Simulation summary

transition-state theory on rev-vdW-DF2//r²SCAN+rVV10 gives the reaction OH* + PhPO3H2 → C6H6O3P* + H2O (PhPO3H2 = phenylphosphonic acid) on methyl-terminated amorphous SiO₂ with residual OH (2.8 Si-CH₃ and 1.4 OH per nm²), a model of SiOCH (1.45 nm² supercell, gas pressure 10 Pa) (remark: this method missed its lab check on sticking probabilities; one patch of a glass that a learned potential made; the slab may have a lower form) a k_B T² d ln k/dT for the reaction from the adsorbed state at 250 °C of 1.80 eV, a log10 of the rate constant from the adsorbed state in s⁻¹ at 250 °C of -4.2 and a log10 of the probability of reaction per gas-surface collision at 250 °C of -11.6.

transition-state theory on r²SCAN+rVV10 gives the reaction OH* + aniline → NHPh* + H2O on Si0.5Ge0.5(100), with OH on each dimer's Si and H on its Ge, on alternate sides of the row (1.22 nm² supercell, gas pressure 10 Pa) (remark: this method missed its lab check on sticking probabilities; one random arrangement of the alloy; with estimated vibrations) a k_B T² d ln k/dT for the reaction from the adsorbed state at 250 °C of 1.53 eV, a lg(A/s⁻¹) for the forward reaction of the adsorbed reactant, T = 250 °C of 12.0, a log10 of the rate constant from the adsorbed state in s⁻¹ at 250 °C of -2.7, a log10(k_rev/s⁻¹) at 250 °C of 0.5 and a log10 of the probability of reaction per gas-surface collision at 250 °C of -14.0.

transition-state theory on r²SCAN+rVV10 gives the reaction nPrCOOH → C4H7O2* + H* (by O-H scission; nPrCOOH = butanoic acid) on bare Ru(0001) slab (1.01 nm² supercell, gas pressure 10 Pa) (remark: this method missed its lab check on sticking probabilities; with estimated vibrations) a k_B T² d ln k/dT for the reaction from the adsorbed state at 250 °C of 0.20 eV, a lg(A/s⁻¹) for the forward reaction of the adsorbed reactant, T = 250 °C of 13.0, a log10 of the rate constant from the adsorbed state in s⁻¹ at 250 °C of 11.1, a log10(k_rev/s⁻¹) at 250 °C of -0.2 and a log10 of the probability of reaction per gas-surface collision at 250 °C of 0.0.

transition-state theory on ωB97M-V//r²SCAN+rVV10 gives the reaction N-H* + Ru(EtCp)2 → N-Ru(EtCp)* + EtCpH (Ru(EtCp)2 = bis(ethylcyclopentadienyl)ruthenium) at a full inhibitor layer of 1,2,4-triazole (bound by triazole + NH2* → C2H2N3* + NH3; 3.4 per nm²) on NH₂/NH-terminated amorphous Si₃N₄ (4.3 NH₂/nm², 4.3 NH/nm²) (1.16 nm² supercell, gas pressure 10 Pa) (remark: not checked against measurements; its edge-sharing tetrahedra may be unusually reactive; one patch of a glass that a learned potential made; the slab has a lower form; with estimated vibrations) a k_B T² d ln k/dT for the reaction from the adsorbed state at 250 °C of 3.40 eV, a log10 of the rate constant from the adsorbed state in s⁻¹ at 250 °C of -19.8, a log10(k_rev/s⁻¹) at 250 °C of 1.1, an Arrhenius activation energy of the gaseous product's desorption step, 250 °C of 0.79 eV, a 250 °C desorption rate constant of the gaseous product, as log10(k/s⁻¹) of 10.8 and a log10 of the probability of reaction per gas-surface collision at 250 °C of -29.4.